Simulation summary

According to DFT-r2SCAN, yttrium zirconium nitride (YZr4N6) (#63) has a net magnetic moment of 0.00 μB per atom. At the DFT-r2SCAN level, cesium aluminum oxide (Cs3AlO3) (#12) shows a net magnetic moment of 0.00 μB per atom. At the DFT-r2SCAN level, ordered Sn0.75Ge0.25 (#81) shows a net magnetic moment of 0.00 μB per atom. According to DFT-r2SCAN, barium cobalt nitride (BaCoN) (#62) has a net magnetic moment of 0.00 μB per atom. According to r²SCAN+rVV10, thallium cadmium telluride (Tl2Cd3Te4) (#62) has a net magnetic moment of 0.00 μB per atom. At the DFT-HSE06 level, the Ra-Pb compound Ra2Pb (#62) shows a net magnetic moment of 0.00 μB per atom. At the DFT-r2SCAN level, Th2CF2 (#164) shows a net magnetic moment of 0.00 μB per atom. At the DFT-r2SCAN level, tantalum tungsten nickel boride (TaWNi2B2) (#31) shows a net magnetic moment of 0.00 μB per atom.